Simulation summary

Crystal & Theory & Result \\
\hline
CH$_3$CCHCCH$_2$ adsorbed on the Ni/Si-terminated NiSi(111) surface & rev-vdW-DF2 & nearest surface Si distance from adsorbate C 1.88 Å; nearest surface Ni distance from adsorbate C 2.11 Å; largest C-C bond length inside the adsorbate 1.53 Å \\
CH3CHCH3 adsorbed on Mo/Si-terminated tetragonal MoSi2(110) & rev-vdW-DF2 & nearest surface Si distance from adsorbate C 1.96 Å; largest C-C bond length inside the adsorbate 1.53 Å \\
surface-bound C2 on silicon-terminated C54-TiSi$_2$(111) & rev-vdW-DF2 & nearest surface Si distance from adsorbate C 1.92 Å; nearest surface Ti distance from adsorbate C 2.14 Å; d(C–C) in the adsorbate 1.42 Å \\